Calculated properties

| formula | system | method | remark | result |
|---|---|---|---|---|
| a Ge vacancy near the interface of SiO2 on Si0.75Ge0.25(001) strained to Si | 6.3 Å into the Si0.75Ge0.25 from interface 1, at a site bonded to 1 Ge + 3 Si | HSE06 | one site in one model; a nearby site is lower; a lower state of another sort isn't counted; not converged with the cell's size; this method missed its lab check | spacing of the (q/q−1) and (q+1/q) charge transition levels, U_eff = ε(q/q−1) − ε(q+1/q), at q = -1 0.38 eV |
| substitutional N at the O site in low-density amorphous InGaZnO₄ (ρ = 4.75 g/cm³) | at the oxygen position bound to zinc at 1.95, 2.00 and 2.05 Å and to indium at 2.06 Å before defect formation | HSE06 (relaxed in HSE06) | a learned potential made the glass; not checked against measurements, and a related check on crystals missed; one site in one model | effective correlation energy U -0.16 eV |
| V_O near the SiO₂/Si₃N₄ interface | 4.1 Å deep in the a-SiO₂ layer measured from interface 2, bonded to 2 Si | HSE06 | one site in one model; not converged with the cell's size; this method missed its lab check | spacing of the (q/q−1) and (q+1/q) charge transition levels, U_eff = ε(q/q−1) − ε(q+1/q), at q = +1 0.54 eV; spacing of the (q/q−1) and (q+1/q) charge transition levels, U_eff = ε(q/q−1) − ε(q+1/q), at q = 0 -0.10 eV |
| interstitial H near the interface of pseudomorphic Si0.5Ge0.5 on Si(001) | 7.4 Å into the Si0.5Ge0.5 from interface 1, bonded to 1 Ge + 1 Si at charge +1, bonded to 1 Si at charge -1 | HSE06 | one site in one model; this method missed its lab check | spacing of the (q/q−1) and (q+1/q) charge transition levels, U_eff = ε(q/q−1) − ε(q+1/q), at q = 0 -0.59 eV |
| N on O's site in amorphous In-Ga-Zn oxide (In:Ga:Zn = 2:3:1) | at an O site originally bonded to Ga at 1.94 Å, Ga at 2.06 Å, In at 2.23 Å, In at 2.37 Å | DD-PBE0 | a learned potential made the glass; not checked against measurements, and a related check on crystals missed; a single hole may be bound too weakly; one site in one model | effective correlation energy U -1.05 eV |
| O interstitial near the amorphous Al₂O₃/amorphous InGaZn₄O₇ interface | z = 5.4 Å into a-Al₂O₃ (z = 0 at interface 2), nearest bonded atoms 1 O at q = +2 and 4 Al at q = -2 | TASK | one site in one model; the defect moves or rebonds away from this site; the same calculation in HSE06 missed its lab check | spacing of the (q/q−1) and (q+1/q) charge transition levels, U_eff = ε(q/q−1) − ε(q+1/q), at q = +1 -0.05 eV |
| O vacancy near the Al₂O₃/4H-SiC(0001) interface | 5.9 Å deep in a-Al₂O₃ on Si-face 4H-SiC (0001), interface 1, 3 Al neighbours | r2SCAN | one site in one model; includes a wider rearrangement of the stack; not converged with the cell's size; a lower structure may be missing; the same calculation in HSE06 missed its lab check | spacing of the (q/q−1) and (q+1/q) charge transition levels, U_eff = ε(q/q−1) − ε(q+1/q), at q = +1 -0.45 eV |
| +2 charged peroxide defect (self-trapped holes) in amorphous indium gallium zinc oxide (In:Ga:Zn = 1:3:2) | on atoms up to a few Å from a valence-band-edge O atom initially bound to Ga at 1.84 and 1.86 Å and to Zn at 1.97 Å | DD-PBE0 | a learned potential made the glass; not checked against measurements, and a related check on crystals missed; a single hole may be bound too weakly; one site in one model | effective correlation energy U -0.42 eV |
| V_O defect in the interface region of HfO₂ on Si(001) | 1.0 Å into the amorphous HfO2 from interface 2, the lower (001) face of Si against HfO2, at a site bonded to 1 Hf + 1 Si | TASK | one site in one model; a lower structure may be missing; the same calculation in HSE06 missed its lab check | spacing of the (q/q−1) and (q+1/q) charge transition levels, U_eff = ε(q/q−1) − ε(q+1/q), at q = +1 0.13 eV |
| O interstitial in amorphous In₂O₃ | at a site where it relaxes in charge state 0 to a peroxide ion, with O–In bonds of 2.17, 2.46 and 2.46 Å on one O and 2.12 and 2.22 Å on the other | DD-PBE0 | a learned potential made the glass; not checked against measurements, and a related check on crystals missed; a single hole may be bound too weakly; one site in one model; includes a lasting rearrangement of the glass | effective correlation energy U -0.88 eV |
| +2 charged peroxide defect (self-trapped holes) in amorphous indium gallium zinc oxide (In:Ga:Zn = 1:4:1) | on atoms up to a few Å from a valence-band-edge O atom initially bound to Ga at 1.82 and 1.91 Å and to In at 2.10 Å | HSE06 | a learned potential made the glass; not checked against measurements, and a related check on crystals missed; a single hole may be bound too weakly; one site in one model; includes a lasting rearrangement of the glass | effective correlation energy U -0.97 eV |
| one N atom replacing one O atom in amorphous In-Zn oxide (In:Zn atomic ratio 1:1) | O site coordinated by two Zn (1.95, 2.08 Å) and two In (2.07, 2.14 Å) in the pristine host | HISS | a learned potential made the glass; not checked against measurements, and a related check on crystals missed; a single hole may be bound too weakly; one site in one model | effective correlation energy U 0.44 eV |
| nitrogen vacancy (V_N) close to the interface between amorphous Al₂O₃ and amorphous Si₃N₄ | site with 2 Al and 2 Si neighbors in amorphous Si₃N₄, 0.2 Å away from interface 2 | HISS | one site in one model; the same calculation in HSE06 missed its lab check | spacing of the (q/q−1) and (q+1/q) charge transition levels, U_eff = ε(q/q−1) − ε(q+1/q), at q = 0 0.71 eV |
| SiO₂ layer on Si(001) (model no. 2) | Si dangling bond (backed by three Si, a centre of the Pb family) near the interface, in the silicon, 1.3 Å away from interface 2 | HISS | one site in one model; the same calculation in HSE06 failed its lab check | spacing of the (q/q−1) and (q+1/q) charge transition levels, U_eff = ε(q/q−1) − ε(q+1/q), at q = 0 1.15 eV |
| interstitial H near the interface of SiO₂ on Si₀.₅Ge₀.₅(001) strained to Si | 8.4 Å deep in Si₀.₅Ge₀.₅ (interface 1), coordination 1 Ge + 1 Si in charge state +1, 1 Si in charge state -1 | TASK | one site in one model; the same calculation in HSE06 missed its lab check | spacing of the (q/q−1) and (q+1/q) charge transition levels, U_eff = ε(q/q−1) − ε(q+1/q), at q = 0 -0.46 eV |
| O vacancy near the SiO₂/4H-SiC(11̄00) interface | 4.6 Å deep in the a-SiO₂ layer measured from interface 2, bonded to 2 Si | r2SCAN | one site in one model; the same calculation in HSE06 missed its lab check | spacing of the (q/q−1) and (q+1/q) charge transition levels, U_eff = ε(q/q−1) − ε(q+1/q), at q = 0 1.13 eV; spacing of the (q/q−1) and (q+1/q) charge transition levels, U_eff = ε(q/q−1) − ε(q+1/q), at q = -1 0.54 eV |
| one N atom replacing one O atom in amorphous In-Ga oxide (In:Ga atomic ratio 3:1) | oxygen position formerly bound to one gallium (1.82 Å) and two indium atoms (2.23, 2.24 Å) | r2SCAN | a learned potential made the glass; not checked against measurements, and a related check on crystals missed; a single hole may be bound too weakly; one site in one model | effective correlation energy U 0.09 eV |
| interstitial O₂ molecule in a-InZnO with In:Zn = 1:2 | at a site beside a void where it rests at charge 0 as a triplet O2 molecule, with O bonded to In at 2.38 Å, and O bonded to In at 2.57 Å | HSE06 | a learned potential made the glass; not checked against measurements, and a related check on crystals missed; one site in one model | effective correlation energy U 0.96 eV |
| self-trapped holes (a peroxide at charge +2) in amorphous In-Zn oxide (In:Zn = 2:1) | on atoms within a few Å of an O site at the top of the valence band, originally bonded to Zn at 1.89 Å, Zn at 1.90 Å, Zn at 1.94 Å, Zn at 2.02 Å | DD-PBE0 | a learned potential made the glass; not checked against measurements, and a related check on crystals missed; a single hole may be bound too weakly; one site in one model; includes a lasting rearrangement of the glass; a lower form of another sort isn't counted | effective correlation energy U -1.16 eV |
| an O vacancy near the interface of amorphous ZrO2 on amorphous Al2O3 | 0.9 Å into the amorphous Al2O3 from interface 1, at a site bonded to 2 Al + 1 Zr | HSE06 | one site in one model; includes a wider rearrangement of the stack; not converged with the cell's size; a lower structure may be missing; this method missed its lab check | spacing of the (q/q−1) and (q+1/q) charge transition levels, U_eff = ε(q/q−1) − ε(q+1/q), at q = +1 -0.89 eV |
| H interstitial near the amorphous Al₂O₃/amorphous In₃GaZn₂O₈ interface | z = 5.8 Å into a-Al₂O₃ (z = 0 at interface 1), nearest bonded atoms 1 O at q = +1 and 2 Al at q = -1 | r2SCAN | one site in one model; its depth differs with its charge; the same calculation in HSE06 missed its lab check | spacing of the (q/q−1) and (q+1/q) charge transition levels, U_eff = ε(q/q−1) − ε(q+1/q), at q = 0 -3.01 eV |
| an O vacancy near the interface of amorphous HfO2 on amorphous SiO2 | 3.1 Å into the amorphous SiO2 from interface 1, at a site bonded to 2 Si | TASK | one site in one model; the same calculation in HSE06 missed its lab check | spacing of the (q/q−1) and (q+1/q) charge transition levels, U_eff = ε(q/q−1) − ε(q+1/q), at q = +1 -0.05 eV; spacing of the (q/q−1) and (q+1/q) charge transition levels, U_eff = ε(q/q−1) − ε(q+1/q), at q = 0 2.41 eV; spacing of the (q/q−1) and (q+1/q) charge transition levels, U_eff = ε(q/q−1) − ε(q+1/q), at q = -1 0.51 eV |
| V_N defect in the interface region of Si₃N₄ on Si(111) | 3.6 Å deep in the a-Si₃N₄ layer measured from interface 2, bonded to 3 Si | r2SCAN | one site in one model; includes a wider rearrangement of the stack; the carrier is trapped on other atoms nearby; its rebonding leaves an atom further out short of a bond; not converged with the cell's size; the same calculation in HSE06 missed its lab check | spacing of the (q/q−1) and (q+1/q) charge transition levels, U_eff = ε(q/q−1) − ε(q+1/q), at q = +2 -0.46 eV; spacing of the (q/q−1) and (q+1/q) charge transition levels, U_eff = ε(q/q−1) − ε(q+1/q), at q = +1 1.79 eV; spacing of the (q/q−1) and (q+1/q) charge transition levels, U_eff = ε(q/q−1) − ε(q+1/q), at q = 0 -0.38 eV |
| oxygen vacancy (V_O) close to the interface between amorphous HfO₂ and amorphous InGa₃Zn₂O₈ | site with 2 Ga and 1 Zn neighbors in amorphous InGa₃Zn₂O₈, 5.0 Å away from interface 1 | TASK | one site in one model; includes a wider rearrangement of the stack; a lower structure may be missing; the same calculation in HSE06 missed its lab check | spacing of the (q/q−1) and (q+1/q) charge transition levels, U_eff = ε(q/q−1) − ε(q+1/q), at q = +1 -2.27 eV |